DFT results

Cd3Hg2Se5 (Cm), neutral Se interstitial, 30-atom cell, from the pure elements by PET-OMAD-S (machine-learned potential) → defect formation enthalpy ΔHf 1.3 eV
GaPSe4 (P-42c) by DD-RSH-CAM → theoretical largest eigenvalue gap in the neighborhood of the Fermi level 2.746 eV, theoretical occupied-unoccupied gap 2.746 eV
Rh2Pd (P-3m1), Ag substituting for Pd, 1 in 9 by LDA (remark: doubtful: it includes the strain energy of another functional's geometry) → substitutional energy 0.5 eV
Cs2Al2P2S (C2/m), (010) surface, 5.9 Å film by LDA → ionization energy 3.8 eV
NiIn2GeO6 (R3), neutral Ni-on-Ge antisite, 40-atom cell by HSE06 → theoretical largest eigenvalue gap in the neighborhood of the Fermi level 2.599 eV, theoretical occupied-unoccupied gap 2.599 eV, total spin moment ms of the cell 8 μ_B, largest atomic spin magnetic moment 1.749 μ_B
elemental iron (Fe) (Fm-3m), (111) face, 7.9 Å film by PBEsol (remark: doubtful) → largest atomic spin magnetic moment 1.642 μ_B
WGeSi (Fmm2), Ni substituting for Si (site 2 of 3), 1 in 12 by r2SCAN → lattice constant a 4.605 Å, lattice constant b 4.605 Å, lattice constant c 24.14 Å, average nearest-neighbor distance at the 10-coordinate dopant site 2.636 Å, ΔV_atom/V_atom -0.103 %
Rh2Al5 (P63/mmc), Pt substituting for Rh (9-fold site), 1 in 8 by HSE06 → DOS within ~0.4 eV of EF 0.186 states/eV per atom